Simulation summary

formula	symmetry	functional	volume per atom [A^3/atom]
PbZnOTe	P6₃mc	MACE-MPA-0 (machine-learned potential)	24